rutile-phase TiO2 containing 2 Ba in place of Ti and 2 vacant O sites per 8 formula units (lowest arrangement found, stress-free, space group Ima2, the ideal rutile cell's axes a ≤ b) was studied in DFT-PBEsol (remark: not checked against measurements; the rutile cell is probably only metastable; the rutile cell is partly reconstructed; functionals give different space groups), where its cell length a equals 4.871 angstrom, its b equals 4.871 angstrom, its c lattice parameter equals 3.427 angstrom, its V_f.u. equals 38.93 Å3 and its maximum angular distortion of the unit cell from 90° equals 16.8 deg.
Within PBEsol ΔSCF on r2SCAN+rVV10 geometries, a surface Al atom (bonded to 2 Ni and Al, and to 2 F and Cl of the adsorbate; 1.5 Å above the adsorbate-free surface's top heavy atom) beside reacted ClF3 (split into Cl (on Al and Ni) and 3 × F (on Al)) on bare (110) face of NiAl (coverage 1.08 × 10¹⁴ cm⁻²) (remark: its lab check passed, but had no case like this; its calibration, in a metal, may not carry over; other products may be lower) is found to have a BE(Al 2p3/2) relative to the Fermi edge with single-line experimental calibration of 73.54 eV.
the reaction Cu(Cp)* + H* → Cu* + CpH* on Cu(111) was studied in rev-vdW-DF2 (remark: this method puts whole depositions too far uphill), where its surface reaction energy ΔE, each adsorbate in its own cell equals 0.57 eV.
Within transition-state theory on rev-vdW-DF2//r2SCAN+rVV10, the reaction Mo(NtBu)2(NMe2)2 → Mo(NtBu)(NMe2)2* + NtBu* (Mo(NtBu)2(NMe2)2 = bis(tert-butylimido)bis(dimethylamido)molybdenum) at a full inhibitor layer of pyridine (bound by pyridine → C5H4N* + ½ H2; 4.7 per nm²) on clean W(110) (supercell area 1.48 nm², p_gas = 10 Pa) (remark: not checked against measurements; a surface atom is drawn up, over an unknown barrier; from a constrained structure, not a true saddle; the final products' energy is unknown; with estimated vibrations) is found to have a lg(r_net / s⁻¹) per site, competing pathways excluded, T = 150 °C of -72.6, a lg(r_net / s⁻¹) per site, competing pathways excluded, T = 250 °C of -60.0 and a lg(r_net / s⁻¹) per site, competing pathways excluded, T = 350 °C of -51.4.